Task: estimate the r2SCAN+rVV10 result for the barium gold antimonide BaAuSb$_{3}$ [P2$_{1}$/m, monoclinic].
Answer: real relative permittivity (n² − k²) at 633 nm -0.63 and Im(ε) at 633 nm 16